- Zn3Se2S [I-4m2]: PET-MAD-S 1.6 (machine-learned potential) bulk modulus 65 GPa
- ordered Mg0.5Zn0.5Pd [Immm]: DFT-r2SCAN bulk modulus 130 GPa
- CsRbHg3Sn2S8 [P1]: DFT-HSE06 (remark: doubtful: it relaxed to a cell whose proportions differ from the given one's by over 8%) bulk modulus 6 GPa
- HfTiZr4Ga4 [P4/m]: DFT-HSE06 bulk modulus 121 GPa
- MgZrPtAg [F-43m]: SevenNet-0 (machine-learned potential) bulk modulus 122 GPa
- CaScAu4 [P4/mmm]: DFT-PBEsol bulk modulus 104 GPa
- Mg2PbMnO6 [R3]: DFT-PBEsol bulk modulus 161 GPa
- ScMnSi [P4/nmm]: DFT-r2SCAN bulk modulus 116 GPa
- Co12NiPd3 [P-6m2]: PET-OMat-S (machine-learned potential) bulk modulus 177 GPa
- MoRh2Al [P4/mmm]: MACE-MPA-0 (machine-learned potential) bulk modulus 244 GPa
- Ti3MnFe2 [P4/mmm]: SevenNet-l3i5 (machine-learned potential) bulk modulus 218 GPa
- AgAl6 [I4/mmm]: MACE-MPA-0 (machine-learned potential) bulk modulus 85 GPa
- LaCu2Si2 [Fmmm]: DFT-r2SCAN bulk modulus 113 GPa
- CaRh2GaGe [I4mm]: DFT-PBEsol bulk modulus 110 GPa
- Na4Lu4Se5S3 [Cm]: PET-OMAD-S (machine-learned potential) bulk modulus 41 GPa
- Ti3Ru3Ni2Al2 [Amm2]: DFT-PBEsol bulk modulus 207 GPa
- La3YSn4 [Cm]: MACE-MPA-0 (machine-learned potential) bulk modulus 54 GPa
- CoPt2Ni9 [P-3m1]: DFT-r2SCAN bulk modulus 212 GPa
- Pt4Pd3 [Immm]: MACE-MPA-0 (machine-learned potential) bulk modulus 207 GPa
- Pd8Al2Sb [C2/m]: PET-MAD-S 1.6 (machine-learned potential) bulk modulus 138 GPa
- Mo2SSe2Te [Cm]: PET-OMat-S+D3(BJ) (machine-learned potential) bulk modulus 53 GPa
- Ti2NbWCu2 [P4mm]: DFT-r2SCAN bulk modulus 169 GPa
- Hf2In [P21/m]: DFT-PBEsol (remark: doubtful: it relaxed to a cell whose proportions differ from the given one's by over 8%) bulk modulus 112 GPa
- Mn2Fe4Ni [R-3m]: MACE-MPA-0 (machine-learned potential) bulk modulus 105 GPa
- Ag3TeSe4 [Pmn21]: DFT-PBEsol bulk modulus 48 GPa
- TiNi5Cu2 [I4/mmm]: DFT-PBEsol bulk modulus 206 GPa
- TiNb3C2P2 [P3m1]: DFT-PBEsol bulk modulus 232 GPa
- Hf2Zr6ON [Fm-3m]: DFT-r2SCAN bulk modulus 138 GPa
- Ba4SnP [P4/mmm]: MACE-MPA-0 (machine-learned potential) bulk modulus 25 GPa
- HgPb3Te4 [Pm-3m]: DFT-r2SCAN bulk modulus 42 GPa
- Co2Sn3 [P63/mmc]: MACE-MPA-0 (machine-learned potential) bulk modulus 105 GPa
- Ti3Co2Cu3 [P-62m]: DFT-PBEsol bulk modulus 163 GPa